| crystal | system | method | remark | result |
|---|---|---|---|---|
| the gas-phase ligand exchange SiH2(OCH3)2 + SiH4 → SiH3OCH3 + SiH3OCH3 | - | CCSD(T)//ωB97X-D3(BJ) | not checked against measurements; part of the path wasn't followed, so the barrier may be higher | activation enthalpy ΔH‡ at 298 K relative to separated reactants (singlet pathway) 106.4 kJ/mol |
| vapor-phase ligand metathesis of Ta(CH3O)5 with AlCl3 giving Ta(CH3O)4Cl and Al(CH3O)Cl2 | - | ωB97M-V//ωB97X-D3(BJ) | not checked against measurements | 298 K enthalpy of the transition structure for elementary step 1 of 2 on the singlet PES relative to infinitely separated reactants -166.3 kJ/mol |
| gas-phase oxygen transfer Ru(cymene) + N2O → RuO(cymene) + N2 | cymene: p-cymene | ωB97M-V//ωB97X-D3(BJ) (ωB97X-V for some structures) | this method missed its lab check on activation energies; a far lower saddle may exist | TS enthalpy at 298 K vs. separated reactants (triplet path, step 2 of 2) -86.4 kJ/mol |
| homogeneous gas-phase protolytic reaction between SiH2INH2 and NH3 producing SiH2(NH2)2 and HI | - | ωB97M-V//ωB97X-D3(BJ) | this method missed its lab check on activation energies; a lower saddle may exist | 298 K enthalpy of the transition structure for elementary step 2 of 2 on the singlet PES relative to infinitely separated reactants 6.1 kJ/mol |
| gas-phase addition MoO2(acac)2 + BCl3 → MoO(BCl2O)(acac)2Cl | acac: acetylacetonate | PBE0-D3(BJ)//ωB97X-D3(BJ) | not checked against measurements | 298 K enthalpy of the transition structure for elementary step 2 of 2 on the singlet PES relative to infinitely separated reactants -19.6 kJ/mol |
| vapor-phase ligand metathesis of ZrF4 with SiCl4 giving ZrClF3 and SiCl3F | - | ωB97M-V//ωB97X-D3(BJ) | not checked against measurements; part of the path wasn't followed, so the barrier may be higher | activation enthalpy ΔH‡ at 298 K relative to separated reactants (singlet pathway) 43.1 kJ/mol |
| gas-phase oxidative addition Ru(acac)2(CO) + N2H4 → Ru(acac)2(NH2)2(CO) | acac: acetylacetonate | r²SCAN-D4//ωB97X-D3(BJ) | the same calculation in ωB97M-V missed its lab check on activation energies; spin-contaminated | 298 K enthalpy of the transition structure for elementary step 2 of 2 on the singlet PES relative to infinitely separated reactants 62.8 kJ/mol |
| gas-phase protolysis Ru(C2H5)Cp(CO)2 + H2O2 → Ru(OOH)Cp(CO)2 + C2H6 | - | ωB97M-V//ωB97X-D3(BJ) | this method missed its lab check on activation energies | 298 K enthalpy of the transition structure for elementary step 1 of 2 on the singlet PES relative to infinitely separated reactants 155.5 kJ/mol |
| gas-phase reaction between Cu(acac)2 and SiH2I2 that forms Cu(acac)I and SiH2IOC(CH3)(CHC(CH3)(O)) | acac: acetylacetonate | ωB97M-V//ωB97X-D3(BJ) | not checked against measurements; part of the path wasn't followed, so the barrier may be higher | transition-state enthalpy at 298 K (relative to the separated reactants, doublet path) 26.2 kJ/mol |
| vapor-phase ligand metathesis of Co(CH2CHCH2)(CO)3 with TiCl4 giving CoCl(CO)3 and Ti(CH2CHCH2)Cl3 | - | PW6B95-D3(BJ)//ωB97X-D3(BJ) | not checked against measurements | TS enthalpy at 298 K vs. separated reactants (triplet path, step 2 of 2) 29.4 kJ/mol |
| homogeneous gas-phase protolytic reaction between Pt(CH2CHCH2)2 and HI producing Pt(CH2CHCH2)I and CH3CHCH2 | - | PBE0-D3(BJ)//ωB97X-D3(BJ) | the same calculation in ωB97M-V missed its lab check on activation energies | 298 K enthalpy of the transition structure for elementary step 2 of 2 on the singlet PES relative to infinitely separated reactants -5.1 kJ/mol |
| vapor-phase ligand metathesis of Mo(CH3)Cl4 with Al(CH3)3 giving Mo(CH3)2Cl3 and Al(CH3)2Cl | - | PW6B95-D3(BJ)//ωB97X-D3(BJ) | not checked against measurements | transition-state enthalpy at 298 K relative to the separated reactants, doublet path, step 2 of 2 -74.5 kJ/mol |